BiSbTe3 (P2/m, monoclinic), Sn substituting for Bi (SnBi), ordered alloy | HSE | distance from the Sn atom to its nearest neighbour, Te (charge -1) 3.06 Å | displacement of the Sn atom from the lattice site (charge -1) 0.02 Å
the product complex of the gas-phase protolysis Ni(CH2CHCH2)Cp + H2O2 → Ni(OOH)Cp + CH3CHCH2, singlet | ωB97X-D3(BJ) | Ni-C distance (bond that the reaction breaks) 2.02 Å | Ni-C Mayer bond order (bond that the reaction breaks) 1.19 | H-O distance (bond that the reaction breaks) 2.50 Å | H-O Mayer bond order (bond that the reaction breaks) 0.00 | Ni-O distance (bond that the reaction forms) 1.82 Å | Ni-O Mayer bond order (bond that the reaction forms) 0.84
hydroxylated α-Al2O3(0001), with 15.3 bridging OH per nm², Ti atom (in ClTi; bonded to Cl, and to 3 O of the surface) of the adsorbed product of the step O-H* + (O)2TiCl2* → (O)3TiCl* + HCl (earlier: TiCl4 binds at O-H and loses Cl as HCl, then the grafted group loses Cl as HCl to another O-H), coverage 0.73 per nm² | r²SCAN on r²SCAN+rVV10 geometries (remark: the product may have lower forms) | Bader charge of Ti (ground state) 2.18 e
the gas-phase silylation MoF5 + SiH2Cl2 → Mo(SiHCl2)F4 + HF | CCSD(T)//ωB97X-D3(BJ) (remark: not checked against measurements; its basis overbinds saddles with such heavy atoms, so the barrier is probably too low) | activation enthalpy at 298 K (from separated reactants, doublet path) 146.1 kJ/mol
In-Ga-Zn oxide (amorphous, 2:3:1 metal atomic ratio), O atom (bonded to 1 In, 1 Ga and 1 Zn; to 1 In, 1 Ga and 2 Zn without the defect; 2.30 Å from the defect) at an O vacancy (charge +2; the missing O was bonded to 2 In and 1 Ga; nearest metals In at 2.1 Å, In at 2.4 Å, Ga at 2.8 Å, Ga at 3.1 Å and Zn at 3.3 Å) | r²SCAN (remark: not checked against measurements; a learned potential made the glass; includes a lasting rearrangement of the glass; without the cell's charged background, about 0.2 eV higher per unit of positive charge; with the core hole its sign may differ) | initial-state O 1s binding-energy shift (relative to its element's mean in the defect-free film) 0.11 eV | initial-state O 1s binding-energy shift (relative to the same atom without the defect) -0.50 eV
CHOH on acac-precovered Rh(211) (1.7 acac/nm²), 1.78 nm² cell, acac: acetylacetonate | RPBE//rev-vdW-DF2 (remark: the same calculation in rev-vdW-DF2 missed its lab check on clean surfaces) | formation energy (against CH4(g), H2O(g) and H2(g)) 1.44 eV
pristine W(110), C atom (bonded to 2 H, C and Si) of intact adsorbed Si(nPr)Cl3, surface coverage 0.88 nm⁻² | PBEsol ΔSCF on r²SCAN+rVV10 geometries (remark: not checked against measurements; at best metastable, as a reacted form is lower) | core-level C 1s binding-energy shift (relative to C bonded to 2 H, C and Si in gaseous Si(nPr)Cl3, after adding the adsorbate-free surface's work function) -1.08 eV
Al2Y (Fd-3m, cubic), Y self-interstitial (Y(i)) | GGA-PBEsol (remark: the same calculation in r2SCAN missed its lab check on diffusion in compounds; its lowest form is Y on Al's site plus Al interstitial; a lower path may exist) | migration barrier counted from the lowest metastable state on its path 0.18 eV
4H-SiC (P63mc, hexagonal), Nb substituting for Si (NbSi), 4H host, S = 1/2 center on the quasi-cubic silicon lattice site, net charge 0, near-C1 geometry | r²SCAN on HSE06 geometries (remark: not fully relaxed) | net spin on all the C atoms 0.16 electrons | net spin on all the Nb atoms 0.67 electrons | net spin on all the Si atoms 0.18 electrons
Br-modified Al(111) (1.2 Br nm⁻² added to the bare surface), recoil ejection of Br from the surface, topmost Br, bonded to 1 surface Al atom, initial velocity along the outward normal, 0.83 nm² supercell, T = 0 K | r²SCAN molecular dynamics (remark: this method missed its lab check on differences between elements' cohesive energies) | threshold recoil energy (at which the Br leaves as BrAl) 3.55 eV
AlF3/Ni2Al3(10-11) (Al-terminated) | rev-vdW-DF2 (remark: this method missed its lab check on binding energies) | harmonic free energy of adsorption at 10 Pa (200 °C) -1.32 eV | harmonic free energy of adsorption at 10 Pa (300 °C) -1.06 eV | harmonic free energy of adsorption at 10 Pa (400 °C) -0.81 eV
interstitially incorporated Ta in amorphous Ta39Al14N47, seeded in the largest open-volume sites and relaxed, site-averaged | RPBE on r²SCAN geometries (remark: not checked against measurements; a learned potential made the glass) | solution energy (against bulk Ta) 1.34 eV
reaction of CH3C(O)OOH with SiF3(SiH2SiH3) in water to give CH3COOH and SiF3(OSiH2SiH3), undissociated species, c = 1 mol/L, pure H2O as implicit solvent only | LC-ωPBE-D3(BJ)/SMD//B3LYP-D4 (remark: checked against only a few measurements) | Gibbs energy of reaction at 25 °C -519.2 kJ/mol
monoclinic HfO2 (P21/c, monoclinic), S–W defect pair (SO–WHf), charge +1, spin 1/2, on the O site with 4 Hf at a mean 2.20 Å, about C1 symmetry, nucleus: Hf with 6 O at 2.00 to 2.36 Å and 1 S at 2.48 Å, 3.77 Å from the atom with the most spin | r²SCAN on HSE06 geometries | net spin on the atom (in its Voronoi cell) 0.011 electrons
O-covered Au(111) at a coverage of 27.5 O atoms/nm², starting from the clean surface, removal of one surface atom as Au(g), 0.87 nm² supercell | r²SCAN+rVV10 (remark: not checked against measurements; a rebuilt layer, which a real surface needn't reach; an upper bound) | removal energy (at the easiest site found, with any ligands taken from the surface) 4.42 eV
hydrolytic cleavage of the titanium–oxygen bond of the TiO2 model compound Ti(OH)3-OTi(OH)3 by H2O in an aqueous medium, with 1 more explicit water, in pure H2O, by hydrolysis | ωB97M-V/C-PCM//B3LYP-D4 (remark: this method missed its lab check; the change with temperature is unreliable; the metal has fewer neighbors than in many solids, so may react far more easily than its film; the metal may hold too few waters; ωB97M-V's barriers on metals are below measured ones; forms with a further bridge, which can be much lower, were left out) | log10 of the Eyring rate per bond in s⁻¹ (80 °C, in pure water) 5.7 | log10 of the Eyring rate per bond in s⁻¹ (160 °C, in pure water) 5.5
bare CoSi2(111), ending in a Si-Co-Si trilayer, ordered monolayer of the carboxylic acid C13H26O2 (R-COOH → RCOO* + ½ H2, R = dodecyl), 2-molecule cell, 3.28 molecules/nm² | BEEF-vdW on rev-vdW-DF2 geometries (remark: not checked against measurements) | reaction energy per molecule (from the uncoated surface and the gas, negative if favourable) -1.58 eV | work function of the uncoated surface 5.37 eV
(Sr, Nb) co-doped monoclinic HfO2 (P21/c) with 3.12% Sr and 6.25% Nb on the cation sites, σ = 0, single SQS configuration, Hf29Nb2SrO64 | GGA-PBEsol (remark: not checked against measurements) | energy relative to the polar Pca21 phase -53.9 meV per formula unit
rutile SnO2, Mn substituting for Sn (MnSn), charge +1, spin 2, about C2v symmetry, nucleus: Sn with 6 O at 2.06 to 2.09 Å, 3.16 Å from the atom with the most spin, mean of 2 alike | HSE (remark: the isotropic part lacks core polarization) | principal ¹¹⁹Sn hyperfine value (smallest in size) -66.9 MHz | principal ¹¹⁹Sn hyperfine value (middle in size) -67.4 MHz | principal ¹¹⁹Sn hyperfine value (largest in size) -74.6 MHz
dried non-crystalline SiO2 with strained, surface-exposed Si and free OH at an areal density of 1.4 nm⁻², Mo atom (bonded to 12 C, and to Si of the surface) of intact adsorbed Mo(C6H6)2, surface coverage 0.69 nm⁻² | r²SCAN+rVV10 (remark: one small patch, and a learned potential made the glass; the surface is metastable, as it has a lower form) | shortest bond length Mo-C 2.26 Å | longest bond length Mo-C 2.37 Å | bond length Mo-Si (to the surface) 2.96 Å | height above the adsorbate-free surface's top heavy atom 1.3 Å
Fe atom occupying the B lattice site of a freestanding h-BN single layer | HSE (remark: such sites, shapes and spins missed their lab check) | distance from the Fe atom to its nearest neighbour, N (charge -1) 1.88 Å | Bader charge of the Fe atom (charge -1) 1.18 e
α-SnO (P4/nmm, tetragonal), Na–vacancy defect pair (NaSn–VO), charge +1, atom: Na with 3 O at 2.27 to 2.31 Å, part of the defect | PBEsol ΔSCF on r²SCAN geometries (remark: such values missed their lab check, which had only other elements) | core-level Na 1s binding-energy shift (relative to Na on Sn's site at charge -1) 0.73 eV
clean Si(001)-2×1, band of the Si-H stretch of SiH bonded to B, C and two Si (one mode per cell) at the reacting site after the step BH3(g) → BH2* + H* (at the two atoms of one dimer (bare Si and bare C)), 2.4 nm² cell | r²SCAN+rVV10 (remark: the product may have lower forms) | harmonic wavenumber 2098 cm-1 | anharmonic wavenumber (Morse estimate) 2018 cm-1 | harmonic wavenumber with D in place of H 1508 cm-1
interstitial C near the interface of amorphous Al2O3 on amorphous InGaZn4O7, 2.0 Å into the amorphous Al2O3 from interface 2, bonded to 1 Al + 2 O at charge +2, bonded to 2 Al + 1 O at charge 0 | HSE (remark: one site in one model; one charge is only metastable; not converged with the cell's size; this method missed its lab check) | transition level above valence band of amorphous InGaZn4O7 (+1/0) 2.62 eV | transition level below conduction band of amorphous InGaZn4O7 (+1/0) -0.15 eV | transition level above valence band of amorphous Al2O3 (+1/0) 2.61 eV | transition level below conduction band of amorphous Al2O3 (+1/0) 2.83 eV